## MgZnO$_{2}$ in space group Pmc2₁ doped to 1.3×10²¹ cm⁻³ with Sb on the Mg sublattice (6.25% of sites), ordered alloy, neutral dopant supercell, cell not relaxed after doping (undoped r2SCAN lattice), m site, no spin-orbit
DFT-r2SCAN results
remark: not checked against measurements; another form is close in energy, and other methods may prefer it; one dopant per cell can't show mixed charge states
free-electron density normalized to the dopant density (n/N$_{dop}$): 1

## Ge(100)-(2×1) surface with one SH and one H per dimer (all SH on the same side of the dimer row), etch step (*Ge)2(*GeH)Ge(SH) + HBr(g) → (*Ge)2(*GeH)GeBr + H2S(g) (HBr replacing SH), at the Ge whose 2.27 Å bond ruptures, initially bound to S at 2.27 Å and to Ge at 2.45, 2.46 and 2.51 Å, lateral cell area 1.28 nm²
transition-state theory on HSE06-D3(BJ)//r2SCAN+rVV10 with a ωB97M-V cluster correction results
remark: r2SCAN+rVV10 missed its lab check on barriers
log10 of the rate of passage through the TS in s⁻¹ per free site from the gas-phase reactant at 1 Torr and 25 °C: -5.2
log10 of the rate of passage through the TS in s⁻¹ per free site from the gas-phase reactant at 1 Torr and 250 °C: -2.1
log10 of the rate of passage through the TS in s⁻¹ per free site from the gas-phase reactant at 1 Torr and 600 °C: -0.3
log10 of the rate constant in s⁻¹ for reaction from the adsorbed state at 25 °C: 0.3
log10 of the rate constant in s⁻¹ for reaction from the adsorbed state at 250 °C: 5.5
log10 of the rate constant in s⁻¹ for reaction from the adsorbed state at 600 °C: 8.2